{"compound": "TlSrI3", "space_group": "Cmcm", "method": "r2SCAN+rVV10", "field gradient Vzz (Tl) [×10²¹ V/m²]": 6.25, "field gradient's asymmetry (Tl)": 0.43, "field gradient Vzz (Sr) [×10²¹ V/m²]": 0.94, "field gradient's asymmetry (Sr)": 0.27, "quadrupole coupling size (Sr) [MHz]": 6.92, "highest NQR line (Sr) [MHz]": 1.15}
{"compound": "V6CrRu5", "space_group": "Immm", "method": "r²SCAN", "net moment [μB per atom]": 0.3}
{"compound": "SrBi2IrO6", "space_group": "P21/c", "method": "HSE", "calculated band gap [eV]": 1.4}
{"compound": "Sc2Rh5AlB2", "space_group": "P4/mbm", "method": "r²SCAN", "remark": "metallic, and in good metals electrons carry most of the heat", "bulk over shear modulus": 1.95, "longitudinal sound speed [km/s]": 6.53, "transverse sound speed [km/s]": 3.60, "mean sound speed [km/s]": 4.02, "Debye temperature [K]": 507, "minimum lattice thermal conductivity [W/(m K)]": 1.4}